| Compound | System | Method | Remark | Nd dopant solution energy vs. hexagonal Nd2O3 taken in and monoclinic ZrO2 expelled [eV per Nd] |
|---|---|---|---|---|
| a free-standing (001) film of 6 cation layers cut from polar orthorhombic (Pca21) ZrO2 | polar axis c, 1×2 cell, with 2 × (OH⁻ added on the positive face and H⁺ added on the negative face), doped with 2 Nd for Zr and 1 O vacancy per 53 Å² cell, dopants in the outermost cation layer at the polarization's positive face | r2SCAN+rVV10 | not checked against measurements; includes a lasting rearrangement of the host | -0.573 |